4H-SiC, substitutional Cu on the Si site (CuSi), 4H polytype, charge -1, spin 1, on the hexagonal site of Si, about C3v symmetry, nucleus: C with 3 Si at 1.82 Å and 1 Cu at 2.00 Å, 2.0 Å from the atom with the most spin by r2SCAN on HSE06 geometries (remark: not fully relaxed; in a test radical the isotropic part was over 25% off the all-electron value) → ¹³C Fermi contact term a -0.99 MHz, ¹³C anisotropic hyperfine parameter b (A∥ = a + 2b) -0.51 MHz